Simulation summary

* amorphous HfO2 on amorphous SiO2, Hf atom (bonded to 6 O at 2.01 to 2.22 Å; 4.2 Å from the defect's centre; 1.5 Å into the amorphous HfO2 from the interface) at interstitial O (charge -2; 0.3 Å into the amorphous SiO2 from the interface) in a stack: DFT-HSE06 (remark: one small model of the interface; includes a wider rearrangement of the stack; atoms move off their sites) ground-state IAO charge of Hf 1.59 e